DFT results

## diffusive transport of tantalum along the Ir(111)/TiN(111) coincidence interface (TiN terminated by Ti), matched at 16:13 surface cells, rotated by 13.9°, TiN strained by 0.8% and 0.8%
RPBE results
remark: the same calculation in r2SCAN missed its lab check; an idealized interface
relative energy of substitutional Ta, referenced to the most stable Ta state there: 0.00 eV